When interstitial H near the interface of amorphous Y2O3 on amorphous SiO2 (3.8 Å into the amorphous Y2O3 from interface 1, bonded to 1 O at charge +2, bonded to 3 Y at charge -1) is calculated with hybrid DFT (HSE06) (remark: one site in one model; the glass itself may hold the carrier; includes a wider rearrangement of the stack; a charge may be bound only by the small cell; its depth differs with its charge; this method missed its lab check), the transition level above valence band of amorphous Y2O3 (+2/+1) is 0.62 eV, the transition level below conduction band of amorphous Y2O3 (+2/+1) is 4.54 eV, the transition level above valence band of amorphous SiO2 (+2/+1) is 2.18 eV and the transition level below conduction band of amorphous SiO2 (+2/+1) is 5.29 eV.